When Al on Zr's site near the interface of amorphous ZrO2 on amorphous Al2O3 (1.3 Å into the amorphous ZrO2 from interface 1, at a site bonded to 7 O) is calculated with HISS (remark: one site in one model; shallow levels aren't counted), the stable defect charge at E_F − E_V = 0, with E_V that of a-ZrO2 is 2 e and the thermodynamically stable charge state for E_F at the a-ZrO2 CBM is -1 e.